We ran HLE16 on In5P2As3 (C2) and found that its hole eff. mass (directional harmonic avg.) is 0.104 m_e.
We ran optPBE-vdW on KRbAg2O4 (Amm2) (remark: doubtful) and found that its hole eff. mass (directional harmonic avg.) is 4.144 m_e.
When a sheet of Ga3SeS2 (Cm) (2 layers) is calculated with rVV10, the hole eff. mass (directional harmonic avg.) is 3.019 m_e.
We ran DFT-PBEsol on Ba2ZnPAs (P21/m) and found that its hole eff. mass (directional harmonic avg.) is 0.193 m_e, its Hill-averaged shear modulus G<sub>H</sub> is 13.16 GPa, its VRH-averaged elastic modulus E is 34.53 GPa, its largest normal-mode wavenumber at the simulation cell's Brillouin-zone center is 344.8 cm^-1, its Poisson's ratio (Hill) is 0.312 and its polycrystalline P-wave velocity is 3.138 km/s.
We ran DFT-r2SCAN on In3GaAlSb5 (Imm2) and found that its hole eff. mass (directional harmonic avg.) is 0.062 m_e.
We ran DFT-HSE06 on Mg<sub>2</sub>Ge<sub>3</sub>O<sub>8</sub> (C2/m) (remark: doubtful) and found that its hole eff. mass (directional harmonic avg.) is 2.398 m_e.
When Na<sub>3</sub>LiH<sub>4</sub>Se<sub>4</sub> (P2) is calculated with DFT-PBEsol (remark: doubtful), the hole eff. mass (directional harmonic avg.) is 1.278 m_e.
When Ba<sub>4</sub>MgCuGe<sub>4</sub>O<sub>14</sub> (P-4) is calculated with DFT-r2SCAN (remark: doubtful), the hole eff. mass (directional harmonic avg.) is 3.558 m_e.
We ran r2SCAN+rVV10 on Nb<sub>3</sub>TeCl<sub>7</sub> (P-3m1) and found that its hole eff. mass (directional harmonic avg.) is 2.316 m_e.
When CuCd<sub>2</sub>AlSe<sub>4</sub> (I-4) is calculated with DFT-r2SCAN, the hole eff. mass (directional harmonic avg.) is 0.356 m_e, the Hill-averaged shear modulus G<sub>H</sub> is 21.60 GPa, the VRH-averaged elastic modulus E is 57.90 GPa, the second-order elastic constant C<sub>11</sub> is 79.49 GPa, the second-order elastic constant C<sub>12</sub> is 52.49 GPa and the second-order elastic constant C<sub>13</sub> is 51.56 GPa.
We ran r2SCAN+rVV10 on RbTiSe<sub>2</sub> (C2/c) (remark: doubtful) and found that its hole eff. mass (directional harmonic avg.) is 3.912 m_e.
When CdInPSe (R3m) is calculated with DFT-r2SCAN, the hole eff. mass (directional harmonic avg.) is 0.179 m_e.
We ran DFT-PBEsol on ordered MgS<sub>0.2</sub>Te<sub>0.8</sub> (Imm2) and found that its hole eff. mass (directional harmonic avg.) is 0.590 m_e.
When Al<sub>4</sub>ZrSiO<sub>10</sub> (Amm2) is calculated with DFT-PBEsol, the hole eff. mass (directional harmonic avg.) is 1.285 m_e, the Hill-averaged shear modulus G<sub>H</sub> is 90.81 GPa, the VRH-averaged elastic modulus E is 235.5 GPa, the largest normal-mode wavenumber at the simulation cell's Brillouin-zone center is 908.4 cm^-1, the Poisson's ratio (Hill) is 0.297 and the polycrystalline P-wave velocity is 8.934 km/s.
We ran DFT-r2SCAN on a 2D slab of Sn<sub>4</sub>PtS<sub>3</sub>Se<sub>7</sub> (Cm) (number of layers: 2) and found that its hole eff. mass (directional harmonic avg.) is 0.525 m_e.
We ran DFT-r2SCAN on Hg<sub>2</sub>MgBe<sub>2</sub>Se<sub>3</sub>Te<sub>2</sub> (Cm) and found that its hole eff. mass (directional harmonic avg.) is 0.463 m_e, its median energy of optical excitations is 4.834 eV and its enthalpy of mixing ΔH<sub>mix</sub> from the Cm end members Hg<sub>2</sub>Be<sub>3</sub>Se<sub>3</sub>Te<sub>2</sub> and Hg<sub>2</sub>Mg<sub>3</sub>Se<sub>3</sub>Te<sub>2</sub> is 38.12 meV/atom.
When CaF<sub>2</sub> (Pnma) is calculated with DFT-PBEsol, the hole eff. mass (directional harmonic avg.) is 2.153 m_e.
We ran MS2 on a 2D slab of NiCl<sub>2</sub> (P6<sub>3</sub>mc) (number of layers: 3) and found that its hole eff. mass (directional harmonic avg.) is 0.842 m_e and its maximum spin magnetic moment on a single atom is 1.597 μ_B.
When SnSiGe<sub>2</sub>Se<sub>8</sub> (C2) is calculated with DFT-PBEsol, the hole eff. mass (directional harmonic avg.) is 0.460 m_e, the Hill-averaged shear modulus G<sub>H</sub> is 10.49 GPa, the VRH-averaged elastic modulus E is 26.25 GPa, the largest normal-mode wavenumber at the simulation cell's Brillouin-zone center is 428.1 cm^-1, the enthalpy of mixing ΔH<sub>mix</sub> from the C2 end members SnGe<sub>3</sub>Se<sub>8</sub> and SnSi<sub>3</sub>Se<sub>8</sub> is 0.945 meV/atom and the Poisson's ratio (Hill) is 0.251.
When FrRbK<sub>2</sub>BrCl<sub>3</sub> (Pm) is calculated with DFT-PBEsol (remark: doubtful), the hole eff. mass (directional harmonic avg.) is 2.050 m_e.
We ran rVV10 on a sheet of In5GaTeSe5 (Cm) (1 layer) and found that its hole eff. mass (directional harmonic avg.) is 0.276 m_e.
We ran rev-vdW-DF2 on CoCl<sub>3</sub> (R-3) (remark: doubtful) and found that its hole eff. mass (directional harmonic avg.) is 3.113 m_e.
When HfO<sub>2</sub> (Pbcn) is calculated with DFT-HSE06 (remark: doubtful), the hole eff. mass (directional harmonic avg.) is 3.274 m_e.
When a sheet of YZnPS (R-3m) (1 layer) is calculated with rev-vdW-DF2, the hole eff. mass (directional harmonic avg.) is 0.208 m_e.